Computed values

Q: What does r²SCAN+U+rVV10 give for the (31-2) surface plane of Ba2TiOF6 in C2/m, No. 12?
A: The specific surface energy is 0.5 J m⁻².

Q: What does r2SCAN give for the (201) surface plane of Sc3Se2S2 in C2/m, No. 12?
A: The specific surface energy is 0.6 J m⁻².

Q: What does r2SCAN give for the (010) surface of V5GaC2 in Immm?
A: The specific surface energy is 2.8 J m⁻².

Task: estimate the r2SCAN result for the (010) surface plane of Hf3InO in Cmcm, No. 63.
Answer: specific surface energy 1.6 J m⁻²

Q: What does r2SCAN give for the (101) surface plane of Nb3P in I-4, No. 82?
A: The specific surface energy is 2.4 J m⁻².

Q: What does r2SCAN give for the (010) surface plane of Th5GeAs4 in Immm, No. 71?
A: The specific surface energy is 0.9 J m⁻².

Task: estimate the r²SCAN+rVV10 result for the (201) surface plane of CsPbPS4 in Pnma, No. 62.
Answer: specific surface energy 0.3 J m⁻²

Task: estimate the r2SCAN result for the (10-11) surface of Ca3NiMnO6 in R-3c.
Answer: specific surface energy 1.4 J m⁻²

Q: What does r2SCAN give for the (100) surface plane of ordoñezite (ZnSb2O6)?
A: The specific surface energy is 1.3 J m⁻².

Task: estimate the r2SCAN result for the (102) surface plane of CuCd2AlS4 in I-4, No. 82.
Answer: specific surface energy 0.6 J m⁻²

Q: What does r²SCAN+rVV10 give for the (10-12) surface plane of Ti10Sn3Sb3 in P-62m, No. 189?
A: The specific surface energy is 1.4 J m⁻².

Task: estimate the r²SCAN+rVV10 result for the (010) surface plane of AgMg2GaS4 in Pmn21, No. 31.
Answer: specific surface energy 0.6 J m⁻²

Q: What does r2SCAN give for the (11-23) surface plane of Sr3CaSi8 in R32, No. 155?
A: The specific surface energy is 0.8 J m⁻².

Q: What does r2SCAN give for the (100) surface plane of La4Mg3Co2 in P2/m, No. 10?
A: The specific surface energy is 0.7 J m⁻².

Q: What does r2SCAN give for the (101) surface of Ta2Co in I4/mcm (no spin)?
A: The specific surface energy is 3.0 J m⁻².

Q: What does r2SCAN give for the (211) surface plane of CaSn2O5 in Pbam, No. 55?
A: The specific surface energy is 1.2 J m⁻².

Task: estimate the r²SCAN+rVV10 result for the (001) surface plane of Cd3AsCl3 in Pnma, No. 62.
Answer: specific surface energy 0.4 J m⁻²

Q: What does r2SCAN give for the (0001) surface plane of Sr3NiOs2O9 in P-3m1, No. 164?
A: The specific surface energy is 1.3 J m⁻².

Task: estimate the r²SCAN+rVV10 result for the (132) surface plane of Cu2InS3 in Fdd2, No. 43.
Answer: specific surface energy 0.7 J m⁻²

Task: estimate the r2SCAN result for the (001) surface plane of Ca2La2MgTi3O12 in P1, No. 1.
Answer: specific surface energy 1.3 J m⁻²

Task: estimate the r2SCAN result for the (010) surface plane of InGa3N4 in Pmn21, No. 31.
Answer: specific surface energy 1.7 J m⁻²

Q: What does r2SCAN give for the (101) surface plane of Sc2PdIn8 in P4/mmm, No. 123?
A: The specific surface energy is 0.8 J m⁻².

Task: estimate the r2SCAN result for the (0001) surface of ReIr3 in P63/mmc.
Answer: specific surface energy 2.6 J m⁻²

Q: What does PBEsol give for the (11-21) surface of HfRuGa in P-62m?
A: The specific surface energy is 2.2 J m⁻².

Task: estimate the r²SCAN+rVV10 result for the (001) surface plane of Sc3HfO in P4/mmm, No. 123.
Answer: specific surface energy 1.5 J m⁻²

Q: What does r2SCAN give for the (001) surface plane of RaAs8 in P-1, No. 2?
A: The specific surface energy is 0.5 J m⁻².

Task: estimate the r2SCAN result for the (10-11) surface plane of Hf3ZrN4 in P-6m2, No. 187.
Answer: specific surface energy 2.2 J m⁻²

Task: estimate the r2SCAN result for the (10-13) surface of HfGe2 in P6222 (remark: perhaps lowered by a distortion).
Answer: specific surface energy 1.4 J m⁻²

Q: What does r²SCAN+rVV10 give for the (120) surface plane of Mo5Cr11 in Pm, No. 6?
A: The specific surface energy is 3.2 J m⁻².

Task: estimate the r²SCAN+rVV10 result for the (102) surface plane of ZnAlBS4 in I-4, No. 82.
Answer: specific surface energy 0.8 J m⁻²

Task: estimate the r²SCAN+rVV10 result for the (11-23) surface plane of AgTaWO6 in R3, No. 146 (remark: may be polar).
Answer: specific surface energy 1.2 J m⁻²

Q: What does r2SCAN give for the (301) surface of Rb3Ta(O2)4 in I-42m (remark: may be polar)?
A: The specific surface energy is 0.4 J m⁻².